DFT results

When Co on In's site in ZnInGaO4 (R3m) (ordered model, neutral, 1e20 defects/cm³, averaged over directions) is calculated with r2SCAN + T-matrix and Boltzmann transport (remark: this method missed its lab check; the real, disordered material conducts heat much less well; probably a little high, from the phonon mesh), the relative reduction in κ_ph (300 K) is 7.0 % and the thermal resistivity increment ΔW (300 K) is 3.0 m K/kW.

We ran HSE06 (partly with r2SCAN force constants) + T-matrix and Boltzmann transport on H on O's site in monoclinic HfO2 (P21/c) (threefold O site, charge +1, no free-carrier scattering, 1e20 defects/cm³, averaged over directions) (remark: the same calculation in r2SCAN missed its lab check on dopants that give free carriers; the defect's scattering is probably a little low; the host's anharmonic force constants fit less well than usual) and found that its relative reduction in κ_ph (300 K) is 7.6 % and its thermal resistivity increment ΔW (300 K) is 6.3 m K/kW.